DFT results

reaction Rh(hfac)(CO)2* + O* → Rh(CO)2* + CF3C(O)2CHC(CF3)O* on Rh(111) precovered with 7.6 O per nm², 1.57 nm² cell, hfac: hexafluoroacetylacetonate; rev-vdW-DF2 (remark: the layer has a lower arrangement that the search missed; the layer rearranges into a higher form than its reference, and a lower one may exist; the search may have missed a lower arrangement of the layer; the barrier may be too low, as DFT didn't follow the whole path; DFT didn't follow the whole path); Rh–O distance in the transition state, breaking bond 2.15 angstrom; d_TS(C-O), forming bond 1.36 angstrom; modulus of the imaginary harmonic frequency of the transition structure on a rigid slab 45 cm^-1; Bader charge on the adsorbate in the transition state (net) -1.16 e; ΔZPE‡ (forward) -0.07 eV